DFT results

[PBEsol] O-deficient orthorhombic Pca2_1 HfO₂ with uncompensated vacancies on 3.12% of the O sites, (111) film, ε_biaxial = 0%, Hf₃₂O₆₂ per cell (remark: not checked against measurements): mean static permittivity (at fixed strain) = 22.5, static permittivity normal to the film (at fixed strain) = 22.5, mean optical permittivity = 5.54, static permittivity along the long axis a (at fixed strain) = 20.3, static permittivity along b (at fixed strain) = 24.9, static permittivity along the polar axis c (at fixed strain) = 22.3
[LDA] Hf₀.₅Zr₀.₅O₂ (T phase, P42/nmc symmetry), epitaxially strained to the (011) plane of the polar phase at -2% biaxial strain, in its own lowest-energy orientation, single Hf₁₆Zr₁₆O₆₄ SQS (remark: the same calculation in r2SCAN+rVV10 missed its lab check; functionals disagree widely): mean static permittivity (at fixed strain) = 54.2, static permittivity normal to the film (at fixed strain, with its fourfold axis in the film's plane) = 105.9, lowest principal static permittivity (at fixed strain) = 19.4, middle principal static permittivity (at fixed strain) = 37.4, highest principal static permittivity (at fixed strain) = 105.9
[r²SCAN+rVV10] tetragonal (P42/nmc) Hf₀.₅Zr₀.₅O₂ doped with 6.25 at.% Ge (cation basis), epitaxially strained to the (001) plane of the polar phase at -3% biaxial strain, in its own lowest-energy orientation, single Hf₁₅Zr₁₅Ge₂O₆₄ SQS (remark: this method missed its lab check; the tetragonal cell is distorted, and is tetragonal only on average): mean static permittivity (at fixed strain) = 27.6, static permittivity normal to the film (at fixed strain, with its fourfold axis along the film's normal) = 18.1, lowest principal static permittivity (at fixed strain) = 18.1, middle principal static permittivity (at fixed strain) = 30.2, highest principal static permittivity (at fixed strain) = 34.5
[LDA] TiO₂ (anatase, 8 f.u.) with Ga on 1 of the Ti sites and 1 Li in interstitial positions, space group P222, lowest-energy configuration sampled, fully relaxed at zero pressure, a ≤ b in the parent anatase frame, single domain, strain held fixed, 0 K (remark: the same calculation in r2SCAN+rVV10 missed its lab check): mean static permittivity = 49.8, static permittivity along a = 60.3, static permittivity along b = 60.3, static permittivity along c = 28.8
[r2SCAN] P21/c-ZrO₂, fully relaxed cell: mean static permittivity (at fixed strain) = 20.1, lowest principal static permittivity (at fixed strain) = 16.6, middle principal static permittivity (at fixed strain) = 20.9, highest principal static permittivity (at fixed strain) = 22.7
[HSE06] tetragonal (P42/nmc) HfO2 with Si on 3.12% of the cation sites and uncompensated vacancies on 1.56% of the O sites, stress-free, one quasi-random Hf31SiO63 cell (remark: the same calculation in r2SCAN+rVV10 missed its lab check; the tetragonal cell is distorted, and is tetragonal only on average; the cell is held, and may deform if free; linear only in small fields; functionals disagree widely): mean static permittivity (at fixed strain) = 29.5, lowest principal static permittivity (at fixed strain) = 18.3, middle principal static permittivity (at fixed strain) = 32.2, highest principal static permittivity (at fixed strain) = 38.0
[PBEsol] polar orthorhombic (Pca21) HfO₂ with Nb on 3.12% of the cation sites and N on 1.56% of the anion sites, 0 GPa, Hf₃₁NbO₆₃N quasirandom supercell, single configuration: mean static permittivity (at fixed strain) = 22.9, static permittivity along the long axis a (at fixed strain) = 20.2, static permittivity along b (at fixed strain) = 25.4, static permittivity along the polar axis c (at fixed strain) = 23.2
[r²SCAN+rVV10] tetragonal (P42/nmc) Hf₀.₅Zr₀.₅O₂ doped with Sn on 6.25% of the cation sites, plus uncompensated vacancies on 3.12% of the O sites, 0 GPa, Hf₁₅Zr₁₅Sn₂O₆₂ quasirandom supercell, single configuration (remark: this method missed its lab check): mean static permittivity (at fixed strain) = 43.3, lowest principal static permittivity (at fixed strain) = 19.4, middle principal static permittivity (at fixed strain) = 50.4, highest principal static permittivity (at fixed strain) = 60.0
[r²SCAN+rVV10] HfO₂ with the monoclinic P21/c structure, N incorporated on 3.12% of anion sites, O-site vacancies (1.56%) providing charge compensation, coherent with the polar phase's (111) plane at +2% biaxial strain, in its own energetically preferred orientation, Hf₃₂O₆₁N₂ simulation cell (remark: not checked against measurements): mean static permittivity (at fixed strain) = 18.2, static permittivity normal to the film (at fixed strain, with its long axis at about 55° to the film's normal, its twofold axis at about 55° to the film's normal and the normal within its obtuse angle) = 18.9, mean optical permittivity = 4.78, lowest principal static permittivity (at fixed strain) = 15.5, middle principal static permittivity (at fixed strain) = 19.1, highest principal static permittivity (at fixed strain) = 20.1
[PBEsol] HfO₂ with the monoclinic P21/c structure, Sc acceptors on 6.25% of the cation sublattice, O-site vacancies (1.56%) providing charge compensation, epitaxially strained to the (111) plane of the polar phase at +1% biaxial strain, in its own lowest-energy orientation, single Hf₃₀Sc₂O₆₃ SQS (remark: not checked against measurements): mean static permittivity (at fixed strain) = 18.9, static permittivity normal to the film (at fixed strain, with its long axis at about 55° to the film's normal, its twofold axis at about 55° to the film's normal and the normal within its obtuse angle) = 20.0, mean optical permittivity = 5.10, lowest principal static permittivity (at fixed strain) = 16.3, middle principal static permittivity (at fixed strain) = 19.8, highest principal static permittivity (at fixed strain) = 20.7
[LDA] polar orthorhombic (Pca21) Hf₀.₅Zr₀.₅O₂ with Ga on 18.8% of the cation sites and compensating vacancies on 4.69% of the O sites, 0 GPa, Hf₁₃Zr₁₃Ga₆O₆₁ quasirandom supercell, single configuration: mean static permittivity (at fixed strain) = 22.7, static permittivity along the long axis a (at fixed strain) = 20.9, static permittivity along b (at fixed strain) = 23.9, static permittivity along the polar axis c (at fixed strain) = 23.4
[r²SCAN+rVV10] Al,Ce-codoped m-Hf₀.₅Zr₀.₅O₂ (P21/c), 12.5% Al and 6.25% Ce per cation site, compensating V_O on 3.12% of O sites, 0 GPa, Hf₁₃Zr₁₃Al₄Ce₂O₆₂ quasirandom supercell, single configuration: mean static permittivity (at fixed strain) = 19.3, lowest principal static permittivity (at fixed strain) = 16.5, middle principal static permittivity (at fixed strain) = 19.5, highest principal static permittivity (at fixed strain) = 21.8
[LDA] t-Hf₀.₅Zr₀.₅O₂:Sr (P42/nmc) with 3.12% Sr on the cation sublattice and 1.56% charge-compensating V_O on the O sublattice, epitaxially strained to the (001) plane of the polar phase at -1% biaxial strain, in its own lowest-energy orientation, single Zr₁₆Hf₁₅SrO₆₃ SQS (remark: the same calculation in r2SCAN+rVV10 missed its lab check; linear only in small fields): mean static permittivity (at fixed strain) = 44.5, static permittivity normal to the film (at fixed strain, with its fourfold axis in the film's plane) = 58.1, lowest principal static permittivity (at fixed strain) = 21.5, middle principal static permittivity (at fixed strain) = 51.6, highest principal static permittivity (at fixed strain) = 60.5
[r2SCAN] t-Hf₀.₅Zr₀.₅O₂:Sr (P42/nmc) with 6.25% Sr on the cation sublattice and 3.12% charge-compensating V_O on the O sublattice, 0 GPa, Hf₁₅Zr₁₅Sr₂O₆₂ quasirandom supercell, single configuration (remark: the same calculation in r2SCAN+rVV10 missed its lab check; the tetragonal cell is distorted, and is tetragonal only on average): mean static permittivity (at fixed strain) = 32.6, lowest principal static permittivity (at fixed strain) = 28.2, middle principal static permittivity (at fixed strain) = 31.6, highest principal static permittivity (at fixed strain) = 38.0
[PBEsol] monoclinic (P21/c) ZrO2 with Lu on 3.12% of the cation sites and Ta on 3.12% of the cation sites, stress-free, one quasi-random Zr30LuTaO64 cell: mean static permittivity (at fixed strain) = 20.7, lowest principal static permittivity (at fixed strain) = 16.9, middle principal static permittivity (at fixed strain) = 21.6, highest principal static permittivity (at fixed strain) = 23.7
[r²SCAN+rVV10] Ti-substituted Pca2₁ Hf₀.₅Zr₀.₅O₂, 6.25% of cation sites, (111) layer biaxially strained by -1%, one Hf₁₅Zr₁₅Ti₂O₆₄ quasirandom cell, no configurational averaging (remark: not checked against measurements): mean static permittivity (at fixed strain) = 23.9, static permittivity normal to the film (at fixed strain) = 24.7, mean optical permittivity = 5.03, static permittivity along the long axis a (at fixed strain) = 21.0, static permittivity along b (at fixed strain) = 25.9, static permittivity along the polar axis c (at fixed strain) = 25.0
[PBEsol] 6.25 cat% Sr-doped t-ZrO₂ (P42/nmc) with charge-compensating vacancies on 3.12% of the oxygen sites and dopants filling, one after another, neighboring cation layers normal to the polar-phase b axis, fully relaxed Zr₃₀Sr₂O₆₂ supercell (remark: the same calculation in r2SCAN+rVV10 missed its lab check): mean static permittivity (at fixed strain) = 36.9, lowest principal static permittivity (at fixed strain) = 32.4, middle principal static permittivity (at fixed strain) = 37.5, highest principal static permittivity (at fixed strain) = 41.0
[LDA] polar orthorhombic (Pca21) Hf0.5Zr0.5O2 with Gd on 6.25% of the cation sites, Sc on 6.25% of the cation sites and compensating vacancies on 3.12% of the O sites, stress-free, one quasi-random Hf14Zr14Gd2Sc2O62 cell (remark: the polar phase is strongly distorted): mean static permittivity (at fixed strain) = 27.6, static permittivity along the long axis a (at fixed strain) = 21.4, static permittivity along b (at fixed strain) = 27.4, static permittivity along the polar axis c (at fixed strain) = 34.1
[r²SCAN+rVV10] ZrO₂ with the monoclinic P21/c structure, Be acceptors on 3.12% of the cation sublattice, O-site vacancies (1.56%) providing charge compensation, epitaxially strained to the (001) plane of the polar phase at 0% biaxial strain, in its own lowest-energy orientation, single Zr₃₁BeO₆₃ SQS (remark: not checked against measurements): mean static permittivity (at fixed strain) = 19.6, static permittivity normal to the film (at fixed strain, with its long axis along the film's normal and its twofold axis in the film's plane) = 16.3, mean optical permittivity = 4.83, lowest principal static permittivity (at fixed strain) = 16.1, middle principal static permittivity (at fixed strain) = 21.3, highest principal static permittivity (at fixed strain) = 21.5
[HSE06] monoclinic (P21/c) Hf0.5Zr0.5O2 with Mg on 9.38% of the cation sites and compensating vacancies on 4.69% of the O sites, stress-free, one quasi-random Zr15Hf14Mg3O61 cell: mean static permittivity (at fixed strain) = 17.2, lowest principal static permittivity (at fixed strain) = 15.1, middle principal static permittivity (at fixed strain) = 17.9, highest principal static permittivity (at fixed strain) = 18.5
[r2SCAN] Al-Ta co-doped m-ZrO₂ (P21/c), 6.25 cat% Al and 6.25 cat% Ta, epitaxially strained to the (001) plane of the polar phase at 0% biaxial strain, in its own lowest-energy orientation, single Zr₂₈Al₂Ta₂O₆₄ SQS (remark: not checked against measurements): mean static permittivity (at fixed strain) = 20.9, static permittivity normal to the film (at fixed strain, with its long axis along the film's normal and its twofold axis in the film's plane) = 17.2, mean optical permittivity = 4.86, lowest principal static permittivity (at fixed strain) = 17.0, middle principal static permittivity (at fixed strain) = 22.5, highest principal static permittivity (at fixed strain) = 23.1
[LDA] rutile-structured TiO₂ with 4 aluminum substituted for titanium and 2 missing oxygen atoms per 16 formula units, lowest arrangement found, stress-free, space group C2/m, the ideal rutile cell's axes a ≤ b, single domain at 0 K and fixed strain (remark: the same calculation in r2SCAN+rVV10 missed its lab check; undoped rutile TiO2 comes out much too soft): mean static permittivity = 29.9, static permittivity along a = 22.1, static permittivity along b = 20.8, static permittivity along c = 47.0
[r²SCAN+rVV10 with PBEsol's Born charges and ε∞] rutile-structured TiO₂ with Ti-site co-substitution of 1 Mg and 2 Sb per 8-f.u. supercell, lowest-energy config. found, zero-stress cell, s.g. Imm2, ideal-rutile axes a ≤ b, monodomain, const. strain, 0 K (remark: this method missed its lab check; functionals disagree over twofold along one direction; the cell is polar, so this may be a frozen ferroelectric's response; undoped rutile TiO2 comes out much too soft): mean static permittivity = 90.8, static permittivity along a = 120, static permittivity along b = 120, static permittivity along c = 31.8
[r²SCAN+rVV10] polar Pca2₁ HfO₂ with anion-site N at 6.25% and charge-compensating O vacancies at 3.12% of the O sites, fully relaxed Hf₃₂O₅₈N₄ supercell: mean static permittivity (at fixed strain) = 24.1, static permittivity along the long axis a (at fixed strain) = 19.9, static permittivity along b (at fixed strain) = 24.7, static permittivity along the polar axis c (at fixed strain) = 27.8
[PBEsol] rutile TiO₂ supercell (8 formula units) with 1 Si substituting for Ti, (101)-oriented film fully strained on RuO₂, P1̄ symmetry, axes of the ideal rutile cell, monodomain at 0 K and fixed strain (remark: the same calculation in r2SCAN+rVV10 missed its lab check; undoped rutile TiO2 comes out much too soft): mean static permittivity = 105, static permittivity normal to the film = 126, static permittivity along a = 93.2, static permittivity along b = 79.6, static permittivity along c = 141
[r2SCAN] P21/c-HfO₂, 0% biaxial strain relative to the polar phase's (101) plane, lowest-energy orientation for this phase (remark: not checked against measurements; the monoclinic phase is strongly distorted; linear only in small fields; functionals disagree widely): mean static permittivity (at fixed strain) = 52.6, static permittivity normal to the film (at fixed strain, with its long axis at about 45° to the film's normal, its twofold axis in the film's plane and the normal within its acute angle) = 30.7, lowest principal static permittivity (at fixed strain) = 16.8, middle principal static permittivity (at fixed strain) = 29.1, highest principal static permittivity (at fixed strain) = 111.9
[LDA] rutile-structured TiO₂ with 2 aluminum substituted for titanium and 1 missing oxygen atom per 16 formula units, lowest arrangement found, (110) film strained 50% of the way to the lattice of MoO2, space group Cm, the ideal rutile cell's axes a ≤ b, single domain at 0 K and fixed strain (remark: the same calculation in r2SCAN+rVV10 missed its lab check; the rutile cell can't hold a distortion that may lower it; for one orientation of the dopants; the cell is polar, so this may be a frozen ferroelectric's response; undoped rutile TiO2 comes out much too soft): mean static permittivity = 133, static permittivity normal to the film = 53.9, static permittivity along a = 94.3, static permittivity along b = 94.3, static permittivity along c = 209
[PBEsol] perovskite-structured KNbO₃, (001) film at +1% biaxial strain, space group Amm2, pseudocubic axes a ≤ b, single domain at 0 K and fixed strain (remark: the same calculation in r2SCAN+rVV10 missed its lab check; functionals disagree over twofold along one direction; the cell is polar, so this may be a frozen ferroelectric's response): mean static permittivity = 144, static permittivity normal to the film = 380, static permittivity along a = 26.5, static permittivity along b = 26.5, static permittivity along c = 380
[PBEsol] charge-compensated W-doped polar orthorhombic HfO₂ (Pca2_1) with W on 6.25% and vacancies on 3.12% of the cation sites, 0 GPa, Hf₂₉W₂O₆₄ quasirandom supercell, single configuration: mean static permittivity (at fixed strain) = 23.6, static permittivity along the long axis a (at fixed strain) = 21.5, static permittivity along b (at fixed strain) = 24.9, static permittivity along the polar axis c (at fixed strain) = 24.4
[PBEsol] Hf₀.₅Zr₀.₅O₂ (polar orthorhombic, No. 29) doped with Al and Ta on 6.25% and 6.25% of the cation sites respectively, (001) layer biaxially strained by -2%, one Hf₁₄Zr₁₄Al₂Ta₂O₆₄ quasirandom cell, no configurational averaging (remark: not checked against measurements): mean static permittivity (at fixed strain) = 23.1, static permittivity normal to the film (at fixed strain) = 24.5, mean optical permittivity = 5.32, static permittivity along the long axis a (at fixed strain) = 20.1, static permittivity along b (at fixed strain) = 24.6, static permittivity along the polar axis c (at fixed strain) = 24.5
[LDA] HfO₂ with the monoclinic P21/c structure, Tm acceptors on 12.5% of the cation sublattice, O-site vacancies (3.12%) providing charge compensation, 0 GPa, Hf₂₈Tm₄O₆₂ quasirandom supercell, single configuration: mean static permittivity (at fixed strain) = 17.0, lowest principal static permittivity (at fixed strain) = 14.7, middle principal static permittivity (at fixed strain) = 17.4, highest principal static permittivity (at fixed strain) = 19.0
[PBEsol] m-phase ZrO₂ (P21/c) with a titanium content of 6.25% of all cations, epitaxially strained to the (001) plane of the polar phase at -2% biaxial strain, in its own lowest-energy orientation, single Zr₃₀Ti₂O₆₄ SQS (remark: not checked against measurements): mean static permittivity (at fixed strain) = 20.8, static permittivity normal to the film (at fixed strain, with its long axis along the film's normal and its twofold axis in the film's plane) = 17.1, mean optical permittivity = 5.47, lowest principal static permittivity (at fixed strain) = 16.8, middle principal static permittivity (at fixed strain) = 22.1, highest principal static permittivity (at fixed strain) = 23.4